Simulation summary

SnAgSc2 [P4/mmm]
functional: r2SCAN meta-GGA
scandium 3d density of states at the Fermi energy per eV per scandium atom: 1.00
silver 4d density of states at the Fermi energy per eV per silver atom: 0.068
tin 5s density of states at the Fermi energy per eV per tin atom: 0.007
tin 5p density of states at the Fermi energy per eV per tin atom: 0.22

Mn2LaGeC [Cmcm]
functional: r2SCAN meta-GGA
G: 62.6 GPa
Young's modulus (Y): 152 GPa
Poisson coefficient: 0.21
theoretical density: 6.56 g/cm3
modulus of hydrostatic compression: 86.9 GPa
universal anisotropy factor AU: 0.26

V3RuIr2 [P4/mmm]
functional: r2SCAN meta-GGA
average Bader volume per V atom: 9.2 Å3
average Bader volume per Ru atom: 17.0 Å3
average Bader volume per Ir atom: 18.6 Å3

EuCs2I4 [I4/mmm]
functional: HSE06 hybrid DFT
calculated band-gap energy: 3.01 eV

WMoTe2Se2 [P-3m1]
functional: r²SCAN+rVV10
mean atoms-in-molecules (AIM) charge on W: 1.20 e
mean atoms-in-molecules (AIM) charge on Mo: 0.63 e
mean atoms-in-molecules (AIM) charge on Te: -0.31 e
mean atoms-in-molecules (AIM) charge on Se: -0.61 e

Ba4Ge3S9Cl2 [P6_3]
functional: r²SCAN+rVV10
bulk modulus B0: 29 GPa

Y3TlK4O8 [R-3m]
functional: r2SCAN meta-GGA
electric field gradient Vzz at Tl: 10.5 ×10²¹ V/m²
EFG asymmetry (Tl): 0.00
electric field gradient Vzz at Y: 7.44 ×10²¹ V/m²
EFG asymmetry (Y): 0.31

C14H20O3 [P-1]
functional: r²SCAN+rVV10
electron density-of-states effective mass: 16 m₀
effective density of states at the conduction band edge at 300 K: 1.6e+21 cm^-3
energy separation between the two lowest conduction bands: 0.00 eV
effective mass of holes: 8.4 m₀
hole DOS mass mdh: 5.9 m₀
effective density of states in the valence band at 300 K: 3.6e+20 cm^-3

V2Se3 [P-1]
functional: r2SCAN meta-GGA
calculated band-gap energy: 0.00 eV

O'3-sodium manganese dioxide
functional: r²SCAN+U
electron density-of-states effective mass: 4.9 m₀
effective density of states at the conduction band edge at 300 K: 2.8e+20 cm^-3
energy separation to the next conduction band of the same spin: 1.21 eV
effective mass of holes: 3.3 m₀
hole DOS mass mdh: 9.3 m₀
effective density of states in the valence band at 300 K: 7.1e+20 cm^-3

AuPtPdV [P4mm]
functional: r2SCAN meta-GGA
bulk modulus B0: 178 GPa

Zn4Au2Ba [Pnma]
functional: r2SCAN meta-GGA
dNN(Au–Zn): 2.56 Å
closest Zn–Zn contact distance: 2.61 Å
dNN(Ba–Au): 3.41 Å